First-principles data

| compound | symmetry | system | theory | remark | result |
|---|---|---|---|---|---|
| α-cristobalite SiO2(101) with 4.9 single silanols per nm² | - | gain peak (mostly the O-H stretch of weakly hydrogen-bonded OH bonded to Si; the highest in wavenumber of 3 such) in the infrared difference spectrum (after less before, reacting groups only, field normal to the surface, 20 cm-1 line width) of the step Zr-O-H* + HfCl4 → Zr-O-HfCl3* + HCl (earlier: ZrCl4 binds at O-H and loses Cl as HCl, then H2O replaces the grafted group's Cl with OH, releasing HCl (three times)), 1.6 nm² cell | r2SCAN+rVV10 | such values missed their lab check in r2SCAN+rVV10; the product may have lower forms | band position (harmonic approximation) 3778 cm⁻¹ |
| clean Mo(110) | - | band of the up-and-down vibration of H bonded to three Mo (mixed with the in-plane vibration of H bonded to three Mo; one mode per cell) at the reacting site after the step N2H4 → NHNH2* + H* (N2H4 dissociates at a bond to H), slab model with a cell area of 1.1 nm² | r2SCAN+rVV10 | such values missed their lab check in r2SCAN+rVV10; the product may have lower forms | band position (harmonic approximation) 1167 cm⁻¹; harmonic frequency of the deuterated isotopologue (D replacing H) 829 cm⁻¹ |
| bare Ru(0001) | - | band of the rock of CH3 bonded to N (mixed with the antisymmetric N-C stretch of CH3 bonded to N; the 3rd highest in wavenumber of 3 such; 6 modes per cell) at the reacting site after the step Ti(NMe2)4 → Ti(NMe2)3* + NMe2*, 1.0 nm² cell | rev-vdW-DF2 | such values missed their lab check in r2SCAN+rVV10; the product may have lower forms | harmonic vibrational frequency (intensity-weighted average) 1038 cm⁻¹ |
| β-Si3N4(0001) with 6.0 NH2/nm² and 6.0 NH/nm² | - | gain peak (mostly the rock of NH2 bonded to N) in the infrared difference spectrum (after less before, reacting groups only, field normal to the surface, 20 cm-1 line width) of the step N-MoF5* + N2H4 → N-MoF4(NHNH2)* + HF (earlier: MoF6 binds at N-H and loses F as HF; one surface proton had also moved), slab model with a cell area of 1.5 nm² | r2SCAN+rVV10 | such values missed their lab check in r2SCAN+rVV10; the product may have lower forms | band position (harmonic approximation) 1221 cm⁻¹ |
| fluorinated monoclinic HfO2(-111), with 18.3 F per nm² | - | band of the Hf-F stretch of F bonded to two Hf (mixed with the skeletal bend at Hf bonded to four F and three O; skeletal bend at Hf bonded to three F and four O; the lower in wavenumber of 2 such; 3 modes per cell), 1.3 nm² cell | PBEsol | such values missed their lab check in r2SCAN+rVV10; less sure, as it couples to atoms that were held | harmonic vibrational frequency (intensity-weighted average) 366 cm⁻¹ |
| Si(100)-(2×1), with one H on each dimer atom | - | band of the O-C stretch of CH3 bonded to O (mixed with the symmetric Hf-O stretch of O bonded to C and Hf; the higher in wavenumber of 2 such; one mode per cell) at the reacting site after the step Si-H* + Hf(OMe)4 → Si-Hf(OMe)3* + MeOH, 1.2 nm² cell | PBEsol | the product may have lower forms | band position (harmonic approximation) 1225 cm⁻¹ |
| 4H-SiC | P63mc, #186 | Ga_Si–P_C complex, 4H polytype, charge 0, Cs symmetry, local vibrational mode: the only one, in a phonon gap | PBEsol at r2SCAN's lattice | its lab check passed, but had no case like this | harmonic wavenumber ν̃ 627 cm⁻¹ |